Calculated properties

With PBEsol, we obtain for C migration by the vacancy mechanism in θ-TaN (P-6m2) (path: the lowest for long-range travel within one plane, on N's site, paired with a vacancy of N) (remark: a rival form or path lies close; a doubtful electronic state; not checked against measurements) an activation energy for migration under hydrostatic strain, volume change -1.5% of 4.194 eV, an activation energy for migration under hydrostatic strain, volume change +1.5% of 4.058 eV, an activation energy for migration under -2% biaxial strain in the (001) plane of 4.449 eV, an activation energy for migration under +2% biaxial strain in the (001) plane of 3.714 eV, an E_m under [100] uniaxial stress at -1% strain (most favourable orientation) of 4.125 eV and an E_m under [100] uniaxial stress at +1% strain (most favourable orientation) of 3.994 eV.
Calculations on Br migration by the interstitial mechanism in hexagonal La2O3 (P-3m1) (path: the lowest for long-range travel within one plane, charge +1) with r2SCAN (remark: not checked against measurements) yield an activation energy for migration under hydrostatic strain, volume change -1.5% of 2.398 eV, an activation energy for migration under hydrostatic strain, volume change +1.5% of 2.515 eV, an activation energy for migration under -2% biaxial strain in the (001) plane of 2.304 eV, an activation energy for migration under +2% biaxial strain in the (001) plane of 2.528 eV, an E_m under [100] uniaxial stress at -1% strain (most favourable orientation) of 2.377 eV and an E_m under [100] uniaxial stress at +1% strain (most favourable orientation) of 2.411 eV.
Calculations on Co interstitial migration in cubic BAs (F-43m) (path: the lowest for long-range travel, charge +1) with r2SCAN (remark: not checked against measurements) yield an activation energy for migration under hydrostatic strain, volume change -1.5% of 1.967 eV, an activation energy for migration under hydrostatic strain, volume change +1.5% of 1.864 eV, a lowest migration barrier over all orientations under -2% biaxial strain in the (001) plane of 1.992 eV, a lowest migration barrier over all orientations under +2% biaxial strain in the (001) plane of 1.781 eV, an E_m under [110] uniaxial stress at -1% strain (most favourable orientation) of 1.890 eV and an E_m under [110] uniaxial stress at +1% strain (most favourable orientation) of 1.843 eV.
Calculations on Al interstitial migration in CaF2 (Fm-3m) (path: the lowest for long-range travel, charge +1) with r2SCAN (remark: a rival form or path lies close; not checked against measurements) yield an activation energy for migration under hydrostatic strain, volume change -1.5% of 1.257 eV, an activation energy for migration under hydrostatic strain, volume change +1.5% of 1.203 eV, a lowest migration barrier over all orientations under -2% biaxial strain in the (001) plane of 1.345 eV, a lowest migration barrier over all orientations under +2% biaxial strain in the (001) plane of 1.167 eV, an E_m under [110] uniaxial stress at -1% strain (most favourable orientation) of 1.169 eV and an E_m under [110] uniaxial stress at +1% strain (most favourable orientation) of 1.143 eV.